DFT results

Ti6AlBSb (P-6, #174) by LDA => density of states N(E) averaged over approximately EF ± 0.2 eV 0.680 states/eV per atom
Sr2TiTaO6 (P4/mmm, #123) by LDA => density of states N(E) averaged over approximately EF ± 0.2 eV 0.194 states/eV per atom
AgIn3 (I4/mmm, #139), -1% isotropic strain within the (001) plane by PBEsol => density of states N(E) averaged over approximately EF ± 0.2 eV 0.411 states/eV per atom, mean Fermi speed 12.64 10⁵ m/s, strain-induced change in total energy 1.908 meV per atom, mean in-plane stress (negative in compression) -1.031 GPa
Sn5Ge3Si4 (P3m1, #156), -3% [1-100] uniaxial strain by PBEsol => cell length a 4.101 angstrom, cell parameter along the c axis 20.98 angstrom, crystal density 4.905 g/cc, average nearest-neighbor distance 2.504 angstrom, shortest center-to-vertex distance in the Ge coordination polyhedron 2.429 angstrom, longest Ge–neighbour distance in the first coordination sphere 2.646 angstrom